r2SCAN gives Mg2Mo3O8 in P63mc a magnetic moment of 0.00 μ_B/atom.

HSE06 gives Al5C3N in P63/mmc, No. 194 an E_form of -0.43 eV per atom.

r2SCAN gives α-trigermanium tetranitride(10-11) surface a surface energy σ of 1.93 J/m^2.

r2SCAN predicts that ReOs2Al3Ge2 in P4/mmm, No. 123 has a bulk modulus K of 220 GPa.

r2SCAN predicts that KNa3Ta2W2O12 in R-3m has a computed bandgap of 0.00 eV.

r2SCAN gives HgAlSbTe in R3m, No. 160 an E_form of -0.25 eV per atom.

r2SCAN gives ordered Hf0.2Ti0.8N(310) surface in I4/m, No. 87 a surface energy σ of 1.51 J/m^2.

r²SCAN+rVV10 predicts that Cs2NdIO6 in Fm-3m, No. 225 (remark: 4f moments left out) has a magnetic moment of 0.00 μ_B/atom.

r²SCAN, averaged at 300 K, over all directions predicts that ordered GeSiI0.5Br0.5 in P2/m, No. 10 has an avg. mh* of 0.45 m0.

r²SCAN+rVV10 predicts that Cs3SbF6 in R3 has an E_form of -2.84 eV per atom.

r²SCAN+U predicts that SmBiV2W2O12 in P21, No. 4 (remark: 4f moments left out) has a largest atomic magnetic moment of 1.49 Bohr magnetons, a net magnetization of 0.21 T and an energetic preference for ferromagnetism over the lowest-lying alternative ordering of 2 meV per magnetic atom.

r2SCAN gives RuPdAl2(101) surface in P4/mmm, No. 123 a surface energy σ of 2.29 J/m^2.